Task: estimate the r²SCAN result for tetragonal CaFeLa2Y [#123].
Answer: electrons per atom (filled shells, Fe 3d) 7.0 and band centre from the Fermi level (filled shells, Fe 3d) -1.69 eV

Task: estimate the r²SCAN+rVV10 result for triclinic C5H6N2O2S [#2].
Answer: electrons per atom (filled shells, C 2p) 2.4, band centre from the valence band top (filled shells, C 2p) -5.85 eV, electrons per atom (filled shells, H 1s) 0.6, band centre from the valence band top (filled shells, H 1s) -5.71 eV, electrons per atom (filled shells, O 2p) 4.6 and band centre from the valence band top (filled shells, O 2p) -3.70 eV

Task: estimate the r²SCAN result for tetragonal Hf4NiZn [#124].
Answer: electrons per atom (filled shells, Hf 5d) 3.2, band centre from the Fermi level (filled shells, Hf 5d) -1.58 eV, electrons per atom (filled shells, Ni 3d) 8.8, band centre from the Fermi level (filled shells, Ni 3d) -2.57 eV, electrons per atom (filled shells, Zn 3d) 9.9 and band centre from the Fermi level (filled shells, Zn 3d) -7.36 eV

Task: estimate the r²SCAN result for orthorhombic indium oxide fluoride [#57].
Answer: electrons per atom (filled shells, F 2p) 5.6 and band centre from the valence band top (filled shells, F 2p) -3.63 eV

Task: estimate the r²SCAN result for monoclinic Mo3Ni2Pt4 [#12].
Answer: electrons per atom (filled shells, Mo 4d) 5.2, band centre from the Fermi level (filled shells, Mo 4d) -3.05 eV, electrons per atom (filled shells, Ni 3d) 8.8, band centre from the Fermi level (filled shells, Ni 3d) -1.83 eV, electrons per atom (filled shells, Pt 5d) 8.8 and band centre from the Fermi level (filled shells, Pt 5d) -4.32 eV

Q: What does r²SCAN give for orthorhombic BaPrS6Sn2 [#26]?
A: The electrons per atom (filled shells, S 3p) is 4.8 and the band centre from the valence band top (filled shells, S 3p) is -2.37 eV.

Q: What does r²SCAN+rVV10 give for orthorhombic GePb2S5Sn [#36]?
A: The electrons per atom (filled shells, Ge 4s) is 1.3, the band centre from the Fermi level (filled shells, Ge 4s) is -10.55 eV, the electrons per atom (filled shells, Ge 4p) is 2.2, the electrons per atom (filled shells, S 3p) is 4.6 and the band centre from the Fermi level (filled shells, S 3p) is -3.03 eV.

Q: What does r²SCAN+rVV10 give for triclinic C9H7N3 [#2]?
A: The electrons per atom (filled shells, C 2p) is 2.7, the band centre from the valence band top (filled shells, C 2p) is -5.15 eV, the electrons per atom (filled shells, H 1s) is 0.6, the band centre from the valence band top (filled shells, H 1s) is -5.90 eV, the electrons per atom (filled shells, N 2p) is 3.3 and the band centre from the valence band top (filled shells, N 2p) is -4.13 eV.

Q: What does r²SCAN give for Ba3AuSn3 [C2/m]?
A: The electrons per atom (filled shells, Ba 5p) is 6.0, the band centre from the Fermi level (filled shells, Ba 5p) is -13.89 eV, the electrons per atom (filled shells, Au 5d) is 9.8, the band centre from the Fermi level (filled shells, Au 5d) is -4.28 eV, the electrons per atom (filled shells, Sn 5s) is 1.6 and the band centre from the Fermi level (filled shells, Sn 5s) is -6.95 eV.

Task: estimate the r²SCAN result for La3NiRh2InSn2 [Amm2].
Answer: electrons per atom (filled shells, Rh 4d) 8.4, band centre from the Fermi level (filled shells, Rh 4d) -2.14 eV, electrons per atom (filled shells, In 5s) 1.2, band centre from the Fermi level (filled shells, In 5s) -5.46 eV, electrons per atom (filled shells, In 5p) 2.1 and band centre from the Fermi level (filled shells, In 5p) -2.31 eV

Q: What does r²SCAN+rVV10 give for monoclinic BrO5Rb11 [#12]?
A: The electrons per atom (filled shells, Rb 4p) is 6.0, the band centre from the valence band top (filled shells, Rb 4p) is -11.32 eV, the electrons per atom (filled shells, O 2p) is 5.4, the band centre from the valence band top (filled shells, O 2p) is -0.45 eV, the electrons per atom (filled shells, Br 4p) is 5.7 and the band centre from the valence band top (filled shells, Br 4p) is -3.97 eV.

Task: estimate the r²SCAN result for tetragonal CuGe2LaZn [#119].
Answer: electrons per atom (filled shells, Zn 3d) 9.9, band centre from the Fermi level (filled shells, Zn 3d) -8.24 eV, electrons per atom (filled shells, Ge 4s) 1.4, band centre from the Fermi level (filled shells, Ge 4s) -9.41 eV, electrons per atom (filled shells, Ge 4p) 3.3 and band centre from the Fermi level (filled shells, Ge 4p) -3.57 eV

Q: What does r²SCAN give for tetragonal B2MoNb2Ru5 [#127]?
A: The electrons per atom (filled shells, B 2p) is 2.4 and the band centre from the Fermi level (filled shells, B 2p) is -4.78 eV.

Task: estimate the r²SCAN result for tetragonal As2CaCuNi [#119].
Answer: electrons per atom (filled shells, As 4p) 4.1 and band centre from the Fermi level (filled shells, As 4p) -4.31 eV

Task: estimate the r²SCAN result for monoclinic CeIn2Pt2 [#11].
Answer: electrons per atom (filled shells, In 5s) 1.1, band centre from the Fermi level (filled shells, In 5s) -6.05 eV, electrons per atom (filled shells, In 5p) 2.0 and band centre from the Fermi level (filled shells, In 5p) -3.27 eV

Q: What does r²SCAN+rVV10 give for trigonal AgCl8Cs3Hg2 [#164]?
A: The electrons per atom (filled shells, Cl 3p) is 5.7 and the band centre from the valence band top (filled shells, Cl 3p) is -2.10 eV.